DFT results

We ran r²SCAN on CoP2 in P21/c and found that its average frequency weighted by the Co partial VDOS is 288 1/cm and its average frequency weighted by the P partial VDOS is 347 1/cm. When orthorhombic CsNa3P4O12·4H2O in Imm2 is calculated with r²SCAN, the average frequency weighted by the Cs partial VDOS is 50 1/cm, the average frequency weighted by the Na partial VDOS is 192 1/cm, the average frequency weighted by the H partial VDOS is 1697 1/cm, the average frequency weighted by the P partial VDOS is 630 1/cm and the average frequency weighted by the O partial VDOS is 472 1/cm. We ran r2SCAN+rVV10 on cubic Zn4Te3Se in P-43m and found that its average frequency weighted by the Zn partial VDOS is 141 1/cm, its average frequency weighted by the Te partial VDOS is 119 1/cm and its average frequency weighted by the Se partial VDOS is 151 1/cm. When monoclinic UNa5O6 in C2/m is calculated with r²SCAN, the average frequency weighted by the Na partial VDOS is 201 1/cm, the average frequency weighted by the U partial VDOS is 164 1/cm and the average frequency weighted by the O partial VDOS is 346 1/cm. We ran r²SCAN on orthorhombic GaAg2SbS4 in Pmn21 and found that its average frequency weighted by the Ag partial VDOS is 67 1/cm, its average frequency weighted by the Ga partial VDOS is 177 1/cm, its average frequency weighted by the Sb partial VDOS is 106 1/cm and its average frequency weighted by the S partial VDOS is 234 1/cm. When Sr6Co(CN2)2N3 in P21212 is calculated with r²SCAN, the average frequency weighted by the Sr partial VDOS is 130 1/cm, the average frequency weighted by the Co partial VDOS is 207 1/cm, the average frequency weighted by the C partial VDOS is 859 1/cm and the average frequency weighted by the N partial VDOS is 455 1/cm. We ran r2SCAN+rVV10 on In3AsP2 in Cc and found that its average frequency weighted by the In partial VDOS is 122 1/cm, its average frequency weighted by the As partial VDOS is 177 1/cm and its average frequency weighted by the P partial VDOS is 290 1/cm. When cubic CoLiC4O4 in P-43m is calculated with r²SCAN, the average frequency weighted by the Li partial VDOS is 390 1/cm, the average frequency weighted by the Co partial VDOS is 319 1/cm, the average frequency weighted by the C partial VDOS is 732 1/cm and the average frequency weighted by the O partial VDOS is 433 1/cm. We ran r²SCAN on tetragonal ZnSr3ON2 in P4/mmm and found that its average frequency weighted by the Sr partial VDOS is 136 1/cm, its average frequency weighted by the Zn partial VDOS is 185 1/cm, its average frequency weighted by the O partial VDOS is 281 1/cm and its average frequency weighted by the N partial VDOS is 400 1/cm. When tetragonal MnRb3H5 in I4/mcm is calculated with r²SCAN, the average frequency weighted by the Rb partial VDOS is 65 1/cm, the average frequency weighted by the Mn partial VDOS is 130 1/cm and the average frequency weighted by the H partial VDOS is 715 1/cm. When rhombohedral Co3Ta in R-3m is calculated with r²SCAN, the average frequency weighted by the Ta partial VDOS is 123 1/cm and the average frequency weighted by the Co partial VDOS is 215 1/cm. We ran r²SCAN on cubic RhZnBa2O6 in Fm-3m and found that its average frequency weighted by the Ba partial VDOS is 109 1/cm, its average frequency weighted by the Zn partial VDOS is 156 1/cm, its average frequency weighted by the Rh partial VDOS is 262 1/cm and its average frequency weighted by the O partial VDOS is 358 1/cm.